| crystal | space group | system | theory | remark | result |
|---|---|---|---|---|---|
| Ge | Fd3̄m, no. 227 | Ag substituting for Ge at the Lomer dislocation, Burgers vector 1/2⟨110⟩, line along ⟨110⟩, glide plane (001), core structure: 5/7 ring, one defect per 16.1 Å of line | r²SCAN | the crystal between the cell's cores is strongly sheared | shortest bond length of Ag at the dislocation core in the -1 charge state 2.51 Å; Löwdin Q(Ag), core site, charge state -1 0.70 e; lowest-energy site to core center distance (q = -1) 4.9 Å; excess Voronoi volume, in the undecorated dislocation core, of the lowest-energy site for defect charge -1 2.5 % |
| interstitial Ag in organosilicate glass (SiCOH) where methyl groups number one-third of the Si atoms | - | total cell charge +1, mean over cells of the lowest-energy site | r²SCAN | this method missed its lab check; the glass is a bond-switching model | NN distance around Ag 2.34 Å |